Calculated properties

compound	space group	case	method	computed E_gap [eV]
trigonal AgAuCuSn (11-20) surface	P3m1, no. 156	6.3 Å slab	DFT (PBEsol)	0.0